- bare wurtzite ZnO(10-10), band of the symmetric Hf-O stretch of O bonded to Hf and three Zn (mixed with the Zn-O stretch of O bonded to Hf and three Zn; one mode per cell) at the reacting site after the step HfCl4 → HfCl3* + Cl*, 1.3 nm² surface cell: rev-vdW-DF2 (remark: such values missed their lab check in r2SCAN+rVV10; the product may have lower forms) harmonic wavenumber 610 cm-1
- rutile tin(IV) oxide (#136), S_O, charge +1, spin 1/2, about C2v symmetry, nucleus: Sn with 5 O at 1.96 to 2.10 Å and 1 S at 2.40 Å, 2.4 Å from the atom with the most spin, mean of 2 alike: HSE06 (remark: this charge is never the stable one) net spin on the atom (in its Voronoi cell) -0.005 electrons, net s spin on the atom (in its PAW sphere) -0.003 electrons, net p spin on the atom (in its PAW sphere) -0.005 electrons, net d spin on the atom (in its PAW sphere) -0.002 electrons, net f spin on the atom (in its PAW sphere) 0.001 electrons
- reaction Al(CH3CH(CH2)CH3)(acac)* → Al(acac)* + CH3CH(CH2)CH3* on Al-terminated NiAl(100), acac: acetylacetonate: RPBE//rev-vdW-DF2 (remark: this method puts whole depositions too far uphill) reaction energy (each species adsorbed separately) 0.55 eV
- the aqueous cleavage of the Ti-O bond of Ti(OH)3-OSi(OH)3 (a cluster model of a silicate of Ti) by H2O2 (keeping its O-O bond), 3 further explicit waters, etchant at 1 mol/L, a path on which the metal first binds the new group: ωB97M-V/SMD//B3LYP-D4 (remark: this method missed its lab check; includes the metal's uptake of water; the metal may hold too few waters; forms with a further bridge, which can be much lower, were left out) electronic energy of the third intermediate relative to the separated reactants (with the bond whole and a new group other than water on the metal) -118.9 kJ/mol, electronic energy of the fourth transition state relative to the separated reactants (H transfer) -62.6 kJ/mol, electronic energy of the fourth intermediate relative to the separated reactants (with the bond whole and a new group other than water on the metal) -86.0 kJ/mol, electronic energy of the fifth transition state relative to the separated reactants (Ti-O breaks) -78.9 kJ/mol, electronic energy of the product complex relative to the separated reactants -92.5 kJ/mol
- a-InGaZnO (In:Ga:Zn = 1:3:2), O vacancy with one H 2.4 Å away (charge 0; as H on metal; the missing O was bonded to 2 In, 1 Ga and 1 Zn; the metals nearest to the vacant site are In at 2.0 Å, In at 2.1 Å, Ga at 2.2 Å, Zn at 2.5 Å and Zn at 3.6 Å): LAK on r2SCAN geometries (remark: not checked against measurements; a learned potential made the glass; this form is never the stable one in HSE06) standard deviation of the whole ESR pattern from In, Ga and H hyperfine splittings 481.5 mT, standard deviation of the whole ESR pattern from In, Ga and H hyperfine splittings (without the nucleus that adds most) 66.4 mT, participation ratio of the spin (as a share of a cell of about 170 atoms) 0.037
- Mo_Sn-doped Zn2SnO4 (P4122) at 6.25% Sn-site occupancy, 7.7×10²⁰ cm⁻³, periodic dopants in the neutral charge state, lattice vectors of the r2SCAN-relaxed undoped host, spin-orbit effects omitted: TASK on r2SCAN geometries (remark: not checked against measurements) magnetic moment per dopant 2 μB, magnetic moment on Mo 1.80 μB, magnetic moment on Mo's neighbors -0.04 μB
- germanium, Sb_Ge-Si_Ge associate, at the measured lattice, charge +1, C3v symmetry, local vibrational mode: the highest of 2, 2-fold degenerate: r²SCAN harmonic wavenumber 390 cm-1, harmonic wavenumber (64-site cell, one k-point) 389 cm-1, harmonic wavenumber (³⁰Si in place of ²⁸Si at the defect's Si) 379 cm-1
- hydroxylated α-Al2O3(0001), with 15.3 bridging OH per nm², ordered monolayer of the aminosilane C15H36N2Si (O-H* + R-SiMe2(NMe2) → O-SiMe2R* + HNMe2, R = 11-aminoundecyl), 2.04 molecules per nm², 2 per cell: rev-vdW-DF2 number of gauche bonds in the tails 0 per cell, mean number of bonds to the surface 1 per molecule, mean bond length from the molecule's Si to the surface's O 1.67 Å
- 1T-hafnium(IV) sulfide (#164), Li_Hf, μi = μi(pure element) for every species: r2SCAN+rVV10 with HSE06 band edges (remark: not checked against measurements) formation energy with Fermi level in mid gap 4.70 eV, most stable charge with Fermi level in mid gap -3 e
- monoclinic gallium sesquioxide, Ti_Ga-H_i associate, charge +1, spin 1/2, on the Ga site with 6 O at a mean 2.00 Å, about C1 symmetry, nucleus: Ga with 4 O at 1.83 to 1.88 Å, 3.46 Å from the atom with the most spin: r2SCAN on HSE06 geometries quadrupole coupling eQVzz/h of ⁶⁹Ga 17.1 MHz, net spin on the atom (in its Voronoi cell) 0.002 electrons
- aqueous-phase Si–O bond scission in the SiO2 cluster model Si(OH)F2-OSi(OH)3 by HF in the presence of HCl, associative mechanism, 3 additional explicit waters, preformed etchant complex at 1 mol/L: LC-ωPBE-D3(BJ)/SMD//B3LYP-D4 (remark: this method missed its lab check) Gibbs energy of the reactant complex relative to the separated reactants (25 °C) 18.1 kJ/mol, Gibbs energy of the first transition state relative to the separated reactants (Si-F forms, 25 °C) 40.4 kJ/mol, Gibbs energy of the first intermediate relative to the separated reactants (adduct, 25 °C) 18.3 kJ/mol, Gibbs energy of the second transition state relative to the separated reactants (H transfer, 25 °C) 27.8 kJ/mol, Gibbs energy of the second intermediate relative to the separated reactants (adduct, 25 °C) 28.4 kJ/mol, Gibbs energy of the third transition state relative to the separated reactants (Si-O breaks, 25 °C) 38.2 kJ/mol
- Ru(Me-amd)2(CO)2 adsorbed on Ru(10-15) precovered with 10.6 B per nm², 1.69 nm² cell, Me-amd: N,N'-dimethylacetamidinate: optB88-vdW//rev-vdW-DF2 (remark: the same calculation in rev-vdW-DF2 missed its lab check on clean surfaces; the surface itself rearranges; a bond is so stretched that an adsorbate may be little more than its pieces; an adsorbed state may be short-lived; the search may have missed a lower arrangement of the layer; the clean surface was searched harder than the layer; it binds differently on the clean surface) change in adsorption energy from the clean surface (positive if weaker) 2.21 eV
- InGaZnO4 quenched into the amorphous state at 270 K ps⁻¹, In atom (neighbours O at 2.07, 2.10, 2.13, 2.13 and 2.17 Å; nearest metal Ga at 3.10 Å; 5.12 Å from the defect) at an O vacancy holding one H (charge 0; as H on metal; the missing O was bonded to 1 In, 1 Ga and 2 Zn; nearest metals Ga at 1.8 Å, Zn at 1.9 Å, Zn at 2.2 Å, In at 2.4 Å and Zn at 3.4 Å): LAK on r2SCAN geometries (remark: a learned potential made the glass; it may ionize in a larger cell; this form is never the stable one in HSE06) net s spin on the atom (in its PAW sphere) 0.004 electrons, net p spin on the atom (in its PAW sphere) 0.001 electrons, net d spin on the atom (in its PAW sphere) 0.001 electrons
- 4H-SiC (P63mc), Cl on C's site next to Mg on Si's site, in its lowest form at each charge: HSE06 (remark: not checked against measurements) relaxation volume (charge +1, Fermi level at the valence band top) 15.4 Å³, relaxation volume (charge +1, Fermi level at the conduction band bottom) 15.8 Å³, slope of the formation energy with tensile biaxial strain in the (001) plane (charge +1, Fermi level at the valence band top) -423 meV/%, slope of the formation energy with tensile strain under uniaxial stress along [100] (charge +1, Fermi level at the valence band top, minimum over orientations) -211 meV/%, slope of the formation energy with tensile strain under uniaxial stress along [100] (charge +1, Fermi level at the valence band top, maximum over orientations) -146 meV/%
- exchange reaction BH(CH3)2(g) + AlH3(g) → BH2CH3(g) + AlH2(CH3)(g): ωB97M-V//ωB97X-D3(BJ) (remark: not checked against measurements) reaction enthalpy at 298 K 11.1 kJ/mol, Gibbs energy of reaction at 100 °C and 1 bar 3.1 kJ/mol, Gibbs energy of reaction at 200 °C and 1 bar 1.0 kJ/mol, Gibbs energy of reaction at 300 °C and 1 bar -1.1 kJ/mol, Gibbs energy of reaction at 400 °C and 1 bar -3.3 kJ/mol
- cubic Y2O3 (Ia-3), Hf migration by the vacancy mechanism, path: the lowest for long-range travel, on Y's site, paired with a vacancy of Y, charge -2: r²SCAN (remark: not checked against measurements) migration barrier 3.51 eV
- 6L WSe2 stack with AbA BcB AbA CaC AbA BcB stacking, stacking listed bottom to top, anions in uppercase: optB86b-vdW (remark: not checked against measurements; sensitive to the choice of valence shells) spacing between the facing atomic planes of layers 1 and 2 (from the bottom) 3.196 Å, spacing between the facing atomic planes of layers 2 and 3 (from the bottom) 3.196 Å, spacing between the facing atomic planes of layers 3 and 4 (from the bottom) 3.198 Å, spacing between the facing atomic planes of layers 4 and 5 (from the bottom) 3.197 Å, spacing between the facing atomic planes of layers 5 and 6 (from the bottom) 3.197 Å
- In-Ga-O in the amorphous phase (In:Ga at. ratio 3:1), O atom (of a hydroxyl; neighbours Ga at 2.08 Å (which has 6 O), In at 2.14 Å (5 O), Ga at 2.16 Å (5 O); H at 0.992 Å; 0.99 Å from the defect) at interstitial H (charge +1; as a hydroxyl; nearest metals In at 2.6 Å, Ga at 2.6 Å, Ga at 2.7 Å, In at 2.9 Å and In at 2.9 Å): r²SCAN (remark: such values missed their lab check; a learned potential made the glass) quadrupole coupling C_Q of ¹⁷O -4.79 MHz, field-gradient asymmetry η 0.44
- AlI3 adsorbed on Al-terminated Al3Ta(110) precovered with 5.7 I per nm², 1.4 nm² cell: rev-vdW-DF2 (remark: this method missed its lab check on clean surfaces; the layer rearranges into a higher form than its reference, and a lower one may exist; an adsorbed state may be short-lived) adsorption energy (negative if bound) -0.05 eV, change in adsorption energy from the clean surface (positive if weaker) 2.61 eV
- Ba-alloyed rock-salt MgO containing 4 Ba in place of Mg per 16 formula units, 1 SQS cell, unstressed, sp. gr. P1, apc ≤ bpc ≤ cpc, monodomain, 0 K, const. strain: LDA (remark: the same calculation in r2SCAN+rVV10 missed its lab check; the rock-salt cell is probably only metastable; the rock-salt cell is partly reconstructed; r2SCAN+rVV10 misses the rise in permittivity seen in real (Be,Mg)O films) lowest principal static permittivity 11.9, highest principal static permittivity 15.7
- ferroelectric Pca2_1 Hf0.5Zr0.5O2(111) film sandwiched between Ru(0001) electrodes under short-circuit conditions, 6 cation planes thick, ordered alloy, hcp Ru strained to fit the film, abrupt single-domain model, polarization counted from cubic fluorite, with Zr in place of all the outermost cations at its top interface, polarized away from the top interface: r2SCAN+rVV10 (remark: the same calculation in HSE06 missed its lab check) electron barrier (interface that the polarization points away from) 1.82 eV, electron barrier (interface that the polarization points toward) 2.02 eV, hole barrier (interface that the polarization points away from) 2.76 eV, hole barrier (interface that the polarization points toward) 2.56 eV
- pristine α-MoO3(010), ligand transfer O* + WOF4 → O-WOF3* + F*, which hands F to a top Mo atom (originally bonded to 6 O), 1.29 nm² supercell: transition-state theory on r2SCAN+rVV10 (remark: not checked against measurements; a higher saddle may lie on the way; a lower path may exist; the slab may be too thin) log10 of the rate of crossing the barrier in s⁻¹ (from the gas at 1 Torr, per free site, 150 °C) -5.4, log10 of the rate of crossing the barrier in s⁻¹ (from the gas at 1 Torr, per free site, 250 °C) -4.4, log10 of the rate of crossing the barrier in s⁻¹ (from the gas at 1 Torr, per free site, 350 °C) -3.7, log10 of the rate constant of crossing the barrier in s⁻¹ (from the adsorbed state, 150 °C) -0.5, log10 of the rate constant of crossing the barrier in s⁻¹ (from the adsorbed state, 250 °C) 1.9, log10 of the rate constant of crossing the barrier in s⁻¹ (from the adsorbed state, 350 °C) 3.5
- Sr-doped wurtzite Zn0.67Mg0.33O with Sr on 4.17% of cation sites, 0 GPa, one Zn30Mg16Sr2O48 quasirandom supercell, spatially uniform +P to −P switching through P6_3/mmc: r2SCAN+rVV10 volume per cation site (at the transition state) 23.05 Å³, c/a ratio (at the transition state) 1.308, calculated band gap (at the transition state) 2.05 eV
- monolayer WS2 capped with amorphous HfO2, S atom (bonded to 3 W at 2.38 to 2.39 Å; 3.0 Å from the defect's centre; 1.6 Å into the monolayer WS2 from the interface) at an O dangling bond (backed by two Hf) with Cl in place of the O (charge 0; 1.0 Å into the amorphous HfO2 from the interface) in a stack: r2SCAN ΔSCF on HSE06+D3(BJ) geometries (remark: atoms' shifts narrowly missed their lab check; one small model of the interface) core-level S 2p binding-energy shift (relative to the same atom without the defect) -0.12 eV